Computed values

Ca2ZnBi2 [Cmc21] by r2SCAN+rVV10 -> shortest Zn–Bi bond length 2.78 Å, shortest Ca–Bi bond length 3.17 Å
Fr2PaTe3 [C2/m] by r2SCAN+rVV10 -> shortest Pa–Te bond length 3.13 Å, shortest Fr–Te bond length 3.65 Å
Hf4Co7Si6 [Im-3m] by DFT (r2SCAN) -> shortest Co–Si bond length 2.33 Å, shortest Hf–Co bond length 2.70 Å
Ni2Al2Si [Pmmn] by DFT (r2SCAN) -> shortest Ni–Si bond length 2.33 Å, shortest Ni–Al bond length 2.34 Å
Zr2Pd8Si [Immm] by DFT (r2SCAN) -> shortest Pd–Si bond length 2.30 Å, nearest-neighbour Pd–Pd distance 2.76 Å, shortest Zr–Pd bond length 2.78 Å
LaNiCu2Al4 [R-3m] by DFT (r2SCAN) -> shortest Ni–Al bond length 2.42 Å, shortest Cu–Al bond length 2.47 Å, shortest La–Al bond length 3.19 Å
Ni5CuGa3 [P63/mcm] by DFT (r2SCAN) -> shortest Ni–Ga bond length 2.31 Å, nearest-neighbour Cu–Cu distance 2.48 Å, nearest-neighbour Ni–Ni distance 2.48 Å
Sc5RuIn2 [Pbam] by DFT (r2SCAN) -> shortest Sc–Ru bond length 2.65 Å, shortest Sc–In bond length 2.95 Å
Na3MnCr2O6 [C2/m] by r2SCAN+U -> shortest Mn–O bond length 1.98 Å, shortest Cr–O bond length 1.99 Å, shortest Na–O bond length 2.28 Å
SnSbO4 [Cmmm] by DFT (r2SCAN) -> shortest Sb–O bond length 1.98 Å, shortest Sn–O bond length 2.07 Å
CuAuSi2 [P2/m] by DFT (r2SCAN) -> nearest-neighbour Si–Si distance 2.35 Å, shortest Cu–Si bond length 2.40 Å, shortest Au–Si bond length 2.52 Å
Cs2Rb2HgSb2 [R-3m] by r2SCAN+rVV10 -> shortest Hg–Sb bond length 2.65 Å, shortest Cs–Sb bond length 3.82 Å, shortest Rb–Sb bond length 3.82 Å